First-principles data

1. Pd4Ni4Sn3Ge (space group Cm, no. 8): r²SCAN ρ_calc 9.911 g/cm3, mean nearest-neighbour distance 2.505 Å, lattice parameter a 7.675 Å, cell length b 7.464 Å, unit-cell parameter c 7.080 Å, conventional-cell β 115.9 °
2. Mg4BiSbP2O12 (space group Amm2, no. 38): HSE06 ρ_calc 4.629 g/cm3, mean nearest-neighbour distance 1.780 Å, lattice parameter a 5.244 Å, cell length b 7.791 Å, unit-cell parameter c 11.98 Å, average distance between Bi and its 4 nearest neighbours 2.205 Å
3. Ba3ZnInGe2 (space group C2/c, no. 15): r²SCAN ρ_calc 5.307 g/cm3, mean nearest-neighbour distance 2.977 Å, lattice parameter a 6.773 Å, cell length b 20.27 Å, unit-cell parameter c 6.773 Å, conventional-cell β 96.97 °
4. AgCuGa2Te2Se2 (space group C2, no. 5): HSE06 ρ_calc 5.698 g/cm3, mean nearest-neighbour distance 2.521 Å, lattice parameter a 8.493 Å, cell length b 11.62 Å, unit-cell parameter c 5.972 Å, conventional-cell β 134.3 °
5. MgCuSTe (space group Cc, no. 9): PBEsol ρ_calc 4.561 g/cm3, mean nearest-neighbour distance 2.365 Å, lattice parameter a 8.346 Å, cell length b 8.677 Å, unit-cell parameter c 5.945 Å, conventional-cell β 123.2 °
6. SnPtTe2S2 (space group P-1): rev-vdW-DF2 ρ_calc 7.043 g/cm3, mean nearest-neighbour distance 2.555 Å, lattice parameter a 6.071 Å, cell length b 7.641 Å, unit-cell parameter c 7.651 Å, average distance between Te and its 3 nearest neighbours 2.810 Å
7. Sc2HfO5 (space group Cmcm, no. 63): r²SCAN ρ_calc 5.389 g/cm3, mean nearest-neighbour distance 2.037 Å, lattice parameter a 3.933 Å, cell length b 10.43 Å, unit-cell parameter c 10.47 Å, average distance between Hf and its 6 nearest neighbours 2.083 Å
8. Sr4Cd2Bi3Sb (space group Cm, no. 8): HSE06 ρ_calc 6.243 g/cm3, mean nearest-neighbour distance 3.126 Å, lattice parameter a 18.28 Å, cell length b 4.860 Å, unit-cell parameter c 7.929 Å, conventional-cell β 90.20 °
9. Mn4GaGe (space group Cmcm, no. 63): r²SCAN ρ_calc 6.454 g/cm3, mean nearest-neighbour distance 2.580 Å, lattice parameter a 5.307 Å, cell length b 13.21 Å, unit-cell parameter c 5.314 Å, average distance between Ge and its 9 nearest neighbours 2.636 Å
10. Zr4TeSe3 (space group Pmm2, no. 25): PBEsol ρ_calc 7.469 g/cm3, mean nearest-neighbour distance 2.732 Å, lattice parameter a 3.535 Å, cell length b 7.500 Å, unit-cell parameter c 6.117 Å, average distance between Te and its 6 nearest neighbours 2.848 Å
11. BaZnSeS (space group P2/m, no. 10): PBEsol ρ_calc 4.064 g/cm3, mean nearest-neighbour distance 2.587 Å, lattice parameter a 6.973 Å, cell length b 5.213 Å, unit-cell parameter c 7.086 Å, conventional-cell β 95.47 °
12. Cu2SbPS6 (space group Cm, no. 8): HSE06 ρ_calc 3.233 g/cm3, mean nearest-neighbour distance 2.175 Å, lattice parameter a 10.93 Å, cell length b 6.628 Å, unit-cell parameter c 8.156 Å, conventional-cell β 124.9 °
13. Ni9HfTi8 (space group P31m): r²SCAN ρ_calc 7.380 g/cm3, mean nearest-neighbour distance 2.481 Å, lattice parameter a 7.331 Å, unit-cell parameter c 5.268 Å, average distance between Ti and its 7 nearest neighbours 2.600 Å, average distance between Hf and its 7 nearest neighbours 2.608 Å
14. Cd3HgMg4S2Se6 (space group Cm, no. 8): HSE06 ρ_calc 4.542 g/cm3, mean nearest-neighbour distance 2.559 Å, lattice parameter a 28.44 Å, cell length b 4.246 Å, unit-cell parameter c 7.352 Å, conventional-cell β 105.0 °
15. Zr5SSe9 (space group Cm, no. 8): r²SCAN+D3(BJ) ρ_calc 5.251 g/cm3, mean nearest-neighbour distance 2.661 Å, lattice parameter a 32.66 Å, cell length b 3.776 Å, unit-cell parameter c 6.147 Å, conventional-cell β 90.07 °
16. Sc10FeRu (space group P-1): r²SCAN ρ_calc 3.830 g/cm3, mean nearest-neighbour distance 2.776 Å, lattice parameter a 5.828 Å, cell length b 6.568 Å, unit-cell parameter c 7.829 Å, average distance between Fe and its 8 nearest neighbours 2.715 Å
17. SrCaSO (space group I4_1md, no. 109): HSE06 ρ_calc 3.519 g/cm3, mean nearest-neighbour distance 2.467 Å, lattice parameter a 5.590 Å, unit-cell parameter c 10.62 Å, average distance between O and its 6 nearest neighbours 2.667 Å, average distance between S and its 6 nearest neighbours 2.849 Å
18. chalcopyrite ZnGeP2 (space group I-42d): HSE06 ρ_calc 4.125 g/cm3, mean nearest-neighbour distance 2.344 Å, lattice parameter a 5.474 Å, unit-cell parameter c 10.74 Å, average distance between Ge and its 4 nearest neighbours 2.332 Å; vs measured: density = 4.04 g/cm³ (chalcopyrite, 298 K), a = 5.465 Å
19. Sc2Rh4Ag2B (space group I4/mmm, no. 139): r²SCAN ρ_calc 9.047 g/cm3, mean nearest-neighbour distance 2.249 Å, lattice parameter a 5.817 Å, unit-cell parameter c 7.898 Å, mean nearest-neighbor distance dNN(Ag) 2.153 Å
20. Ti8Mo4Ni3Rh (space group Pm-3m, no. 221): r²SCAN ρ_calc 7.443 g/cm3, mean nearest-neighbour distance 2.664 Å, lattice parameter a 6.156 Å, average distance between Ni and its 8 nearest neighbours 2.664 Å, average distance between Rh and its 8 nearest neighbours 2.669 Å
21. Be2Cu4SnGeS8 (space group C2): r²SCAN ρ_calc 4.210 g/cm3, mean nearest-neighbour distance 2.190 Å, lattice parameter a 7.433 Å, cell length b 10.28 Å, unit-cell parameter c 7.438 Å, conventional-cell β 90.02 °
22. La3Pd2Pt2Ga4 (space group Immm): PBEsol ρ_calc 9.483 g/cm3, mean nearest-neighbour distance 2.693 Å, lattice parameter a 3.995 Å, cell length b 4.415 Å, unit-cell parameter c 25.78 Å, average distance between Pd and its 3 nearest neighbours 2.510 Å
23. Cu2ZrSe3 (space group P2_1/m, no. 11): r²SCAN+D3(BJ) ρ_calc 5.879 g/cm3, mean nearest-neighbour distance 2.466 Å, lattice parameter a 6.941 Å, cell length b 3.772 Å, unit-cell parameter c 9.987 Å, conventional-cell β 100.4 °
24. BaSrMg12Zn8 (space group P-6m2, no. 187): r²SCAN ρ_calc 3.654 g/cm3, mean nearest-neighbour distance 2.823 Å, lattice parameter a 7.789 Å, unit-cell parameter c 8.993 Å, average distance between Ba and its 18 nearest neighbours 3.721 Å, average distance between Sr and its 18 nearest neighbours 3.710 Å
25. Ir2Ni10Cu3Au (space group Pmmm, no. 47): PBEsol ρ_calc 12.27 g/cm3, mean nearest-neighbour distance 2.493 Å, lattice parameter a 5.055 Å, cell length b 5.150 Å, unit-cell parameter c 7.064 Å, average distance between Cu and its 12 nearest neighbours 2.522 Å
26. Y3GaCu4O8 (space group C2/m, no. 12): r²SCAN ρ_calc 5.229 g/cm3, mean nearest-neighbour distance 1.912 Å, lattice parameter a 23.50 Å, cell length b 3.412 Å, unit-cell parameter c 5.877 Å, conventional-cell β 104.4 °
27. Cr4Ru8Be3Sn (space group Pm-3m, no. 221): PBEsol ρ_calc 9.756 g/cm3, mean nearest-neighbour distance 2.480 Å, lattice parameter a 5.827 Å, average distance between Sn and its 8 nearest neighbours 2.610 Å, average distance between Be and its 8 nearest neighbours 2.496 Å
28. PtTa2S4Se2 (space group C2/m): r²SCAN+D3(BJ) ρ_calc 7.694 g/cm3, mean nearest-neighbour distance 2.423 Å, lattice parameter a 12.18 Å, cell length b 3.305 Å, unit-cell parameter c 9.964 Å, conventional-cell β 114.9 °
29. Cd3ZnTe3Se (space group Cm): PBEsol ρ_calc 5.846 g/cm3, mean nearest-neighbour distance 2.596 Å, lattice parameter a 8.852 Å, cell length b 8.879 Å, unit-cell parameter c 7.639 Å, conventional-cell β 125.1 °
30. Cs2SnPbSe6 (space group P1, no. 1): r²SCAN ρ_calc 4.805 g/cm3, mean nearest-neighbour distance 2.774 Å, lattice parameter a 7.281 Å, cell length b 7.552 Å, unit-cell parameter c 8.180 Å, average distance between Sn and its 5 nearest neighbours 2.646 Å
31. Cu4Sn3SiP8 (space group C2, no. 5): r²SCAN ρ_calc 4.569 g/cm3, mean nearest-neighbour distance 2.308 Å, lattice parameter a 7.687 Å, cell length b 10.90 Å, unit-cell parameter c 7.690 Å, conventional-cell β 90.41 °
32. La2Pd2Pt2AgGa3 (space group I2_12_12_1, no. 24): PBEsol ρ_calc 10.32 g/cm3, mean nearest-neighbour distance 2.653 Å, average distance between Pd and its 4 nearest neighbours 2.570 Å, average distance between Pt and its 4 nearest neighbours 2.574 Å